First-principles data

Crystal & Symmetry & System & Method & Remark & Result & experiment \\
\hline
Mg4ZnHgO6 & C2/m & - & r²SCAN+D3(BJ)-ATM & - & E$_{form}$ -2.24 eV per atom & - \\
silver aluminium oxide (AgAlO$_2$) & #194 & biaxially strained by +1.5% in the (11$\bar{2}$0) plane, cell otherwise fixed & GAM & - & static dielectric constant 11.5 & - \\
Sn$_2$Si$_2$CGe$_3$ & #38 & -3% axial strain in the [001] direction & r2SCAN & doubtful: the k-mesh, or the interpolation on it, may be too coarse & density of states within about 0.2 eV of the Fermi energy 0.122 states/eV per atom & - \\
RuMoBaAs$_2$ & #119 & - & PBEsol & - & lowest optical-branch frequency at the BZ center (negative for an imaginary mode) 81.68 cm-1; ρ$_{ab}$ (phonon-limited, 300 K) 78.79 μΩ cm; phonon contribution to the c-axis resistivity at 300 K 487.4 μΩ cm; λ$_{ep}$ 0.764; mean free path of electrons at 300 K 1.745 nm & - \\
ordered Mg$_{0.5}$Hg$_{0.5}$Te & #115 & +0.5% (001) biaxial strain & B3LYP+SOC & without LO-TO splitting & highest-frequency Γ mode without LO–TO splitting 236 cm-1 & - \\
Ga$_2$InTe$_2$ & #160 & - & PET-OMat-S (machine-learned potential) & without LO-TO splitting & highest-frequency Γ mode without LO–TO splitting 131 cm-1 & - \\
BiZn$_3$Sr$_3$As$_2$H$_3$ & #146 & at 2.5 GPa & DD-r²SCANH & - & calculated E$_g$ 2.03 eV & - \\
CrTaC & #156 & - & r2SCAN & doubtful: the cells may be in different spin or electronic states, so their differences needn't come from the stated change & average volume per atom 11.8 Å³/atom & - \\
RhTaNb$_2$ & #123 & - & HSE06 & - & bulk modulus B 219 GPa & - \\
SnCdPb$_2$Te$_4$ & #99 & -2.4% (110) biaxial strain & PET-OMAD-S (machine-learned potential) & - & ΔE vs. the undeformed cell 14.85 meV/atom; avg. in-plane stress (+ = tension) -3.397 GPa & - \\
Gd4P3Sb & Cmmm & - & r2SCAN & - & net magnetic moment μ 3.50 μB per atom & - \\
Ti$_8$Mo & #139 & - & r2SCAN & - & density of states within about 0.2 eV of the Fermi energy 1.869 states/eV per atom & - \\
ZnCd$_3$S$_3$Te & #160 & - & vdW-DF & - & lowest optical-branch frequency at the BZ center (negative for an imaginary mode) 26.74 cm-1 & - \\
SnCuLaS$_3$ & #11 & - & r2SCAN & doubtful: it relaxed to a cell whose proportions differ from the given one's by over 8% & calculated E$_g$ 1.75 eV & - \\
10H-zinc monosulfide & #186 & +0.75% (11$\bar{2}$0) biaxial strain & DD-r²SCANH & - & calculated E$_g$ 3.88 eV & unstrained ZnS (zincblende, F-43m): band gap 3.68 eV (300 K) \\
La$_2$SeF$_2$Cl$_2$ & #166 & under uniaxial strain of +2.4% in the [1$\bar{1}$00] direction, other dimensions fixed & r²SCAN+D4 & - & calculated E$_g$^dir 3.102 eV & - \\
Sn$_5$Si$_2$C & #35 & - & r2SCAN & - & density of states within about 0.2 eV of the Fermi energy 0.331 states/eV per atom & - \\
AlGa$_3$BSb$_5$ & #44 & - & PBEsol & - & shear modulus (VRH average) 32.81 GPa; Hill-averaged Young's modulus 82.97 GPa; isotropic Poisson ratio (VRH) 0.264; Vickers hardness predicted by an empirical model 4.954 GPa; polycrystalline longitudinal elastic wave velocity v$_l$ 4.362 km s⁻¹; polycrystalline shear wave velocity 2.469 km s⁻¹ & - \\
GaB$_3$N$_4$ & #215 & - & r²SCAN+D3(BJ) & - & conduction-band effective mass 0.50 m₀ & - \\
Li2Sr2PSb & P-6m2 & - & PBEsol & - & conduction-band effective mass 0.39 m₀ & - \\
BiCuBa & #187 & - & LDA & - & bulk modulus B 49 GPa & - \\
cadmium carbodiimide (CdCN$_2$) & #166 & +1% (0001) biaxial strain & r2SCAN & without LO-TO splitting & highest-frequency Γ mode without LO–TO splitting 2032 cm-1 & - \\
Ti2Ni2GeSi & R3m & - & SevenNet-l3i5 (machine-learned potential) & - & shear modulus (VRH average) 53.79 GPa; Hill-averaged Young's modulus 146.4 GPa; C$_{11}$ 250.5 GPa; C$_{12}$ 142.0 GPa; C$_{13}$ 138.8 GPa; C$_{33}$ 242.9 GPa & - \\
NiRu$_2$Y$_3$ & #123 & -1% (110) biaxial strain & PBEsol & - & ΔE vs. the undeformed cell 2.205 meV/atom; avg. in-plane stress (+ = tension) -1.929 GPa & - \\
tetracobalt nitride (Co$_4$N) & #221 & - & LAK & - & average volume per atom 10.8 Å³/atom & - \\
HfSn$_2$SiO$_6$ & #146 & -2% (0001) biaxial strain & rVV10 & - & lowest optical-branch frequency at the BZ center (negative for an imaginary mode) 112.0 cm-1 & - \\
CdZnHg2SeTe3 & Cm & - & r2SCAN & - & E$_{form}$ -0.40 eV per atom & - \\
AlHg$_2$CuSeS$_3$ & #8 & - & PBEsol & - & calculated E$_g$ 0.16 eV & - \\
W$_3$B$_2$ & #127 & - & HSE06 & - & calculated E$_g$ 0.00 eV & - \\
ScMgB$_4$ & #51 & superlattice period 2 + 2 & PBEsol & - & Debye temperature from elastic wave velocities 1108 K & - \\
cubic barium zirconium oxide & - & under uniaxial strain of +2% in the [001] direction, other dimensions fixed & r2SCAN & - & nearest-neighbor distance averaged over all atoms 2.285 Å; minimum distance from O to its nearest neighbors 2.103 Å; longest O bond length in the first coordination shell 2.145 Å & - \\
TiMoWC$_3$ & #174 & - & HISS & - & average volume per atom 10.2 Å³/atom & - \\